polar orthorhombic (Pca21) ZrO2, (001) thin film, -3% biaxial misfit strain, collective polarization reversal with O²⁻ moving across the cation layers, via space group Pbcm by DFT (PBEsol) (remark: not checked against measurements) => ferroelectric switching barrier 120.6 meV per formula unit, P_s = ΔP/2 along the c axis 63.8 μC/cm2
bare monoclinic HfO2(-111), N atom (in C6H16NSi; bonded to 2 C and Si) of reacted SiH3(NiPr2) (split into C6H16NSi (on O) and H (on Hf)), coverage 0.76 per nm² by HSE06 ΔSCF on r2SCAN+rVV10 geometries (remark: not checked against measurements; other products may be lower) => chemical shift of the nitrogen 1s binding energy relative to nitrogen bound to 2 C and Si in SiH3(NiPr2) vapour -0.01 eV
amorphous Ga-Zn mixed oxide with a molar Ga-to-Zn ratio of 1:1, Ga atom (bonded to 4 O; 3.30 Å from the defect) at interstitial H (charge -1; as a hydroxyl; nearest metals Ga at 2.3 Å, Zn at 2.5 Å, Zn at 2.8 Å, Zn at 2.9 Å and Zn at 3.0 Å) by LAK on r2SCAN geometries (remark: such values missed their lab check; a learned potential made the glass; metals trap two of the electrons, and in HSE06 such forms are almost never as stable as charge +1; includes a lasting rearrangement of the glass) => ⁷¹Ga quadrupolar coupling constant C_Q -16.8 MHz
gas-phase dissociation Rh(dmae)2⁺ → Rh(dmae) + dmae⁺ (rearranged), dmae: 2-dimethylaminoethoxo by ωB97M-V//ωB97X-D3(BJ) (remark: not checked against measurements; a ground state's spin is unsure; spin-contaminated) => dissociation energy (T = 0 K) 3.16 eV
amorphous In-Ga-Zn-O (In:Ga:Zn = 5:1:6), Zn atom (bonded to 4 O; 2.76 Å from the defect) at an O vacancy holding one H (charge +1; as H on metal; the missing O was bonded to 2 In and 2 Zn; nearest metals Zn at 2.0 Å, In at 2.3 Å, Zn at 2.4 Å, In at 2.5 Å and Zn at 2.9 Å) by r2SCAN meta-GGA (remark: such values missed their lab check; a learned potential made the glass) => electric quadrupole interaction constant C_Q(⁶⁷Zn) 26.5 MHz, η (EFG) 0.49
clean C54-TiSi2(001), reaction [C4H10O3P]H* + Hf(NMe2)4 → [C4H10O3P]Hf(NMe2)3* + HNMe2 (Hf(NMe2)4 = tetrakis(dimethylamido)hafnium) at a full inhibitor layer of butylphosphonic acid (bound by BuPO3H2 → PC4H10O3* + H*; 3.8 per nm²), A = 1.57 nm², P = 10 Pa by transition-state theory on r2SCAN+rVV10 (remark: not checked against measurements; from a constrained structure, not a true saddle; other bonds change too; the slab has a lower form; the top may be a constrained point on the way into the layer; with estimated vibrations) => Arrhenius activation energy at 250 °C, relative to the adsorbed state 0.40 eV, lg(A/s⁻¹) for the forward reaction of the adsorbed reactant, T = 250 °C 8.5, log10 of the surface reaction rate constant relative to the adsorbed state, k in s⁻¹, T = 250 °C 4.7, lg(k_rev/s⁻¹), T = 250 °C 4.3, decadic logarithm of the reaction probability per incident molecule at 250 °C -7.3
antiparallel-stacked PtSe2 bilayer in the AbC AcB configuration, biaxial strain ε = +4%, site order: bottom to top, uppercase = anion by rev-vdW-DF2 with spin-orbit coupling (remark: not checked against measurements) => valence-band maximum (VBM) energy referenced to the upper vacuum level, at a fraction 0.21 of the path from Γ to K -5.179 eV, layer 1 contribution to the VBM (layers counted from the bottom) 52 %, layer 2 contribution to the VBM (layers counted from the bottom) 48 %, conduction band edge position E_c relative to the upper vacuum level, at 0.50 of the way from the zone center to M -4.897 eV, wavefunction weight on layer 1 from the bottom at the conduction band edge E_c 45 %, wavefunction weight on layer 2 from the bottom at the conduction band edge E_c 55 %
amorphous SiO2 with 4.1×10¹⁴ OH/cm², bis(cyclopentadienyl)ruthenium adsorbed on a full inhibitor layer of butylphosphonic acid (bound by BuPO3H2 + OH* → PC4H10O3* + H2O; 3.4 per nm²), less one molecule per cell,, A = 1.45 nm², P = 10 Pa by transition-state theory on optB88-vdW//r2SCAN+rVV10 (remark: not checked against measurements; one patch of a glass that a learned potential made; the slab has a lower form; with estimated vibrations) => log10 of the equilibrium site occupancy (fraction of sites) by the intact molecule at 250 °C, neglecting reactions -1.0